Calculated properties

Formula & Symmetry & Method & Remark & ω$_{max}$(Γ) [cm-1] \\
\hline
ZnTiO3 & C2/m & GGA-PBEsol & without LO-TO splitting & 810 \\
MgScCH & P4/mmm, No. 123 & GGA-PBEsol & without LO-TO splitting & 1119 \\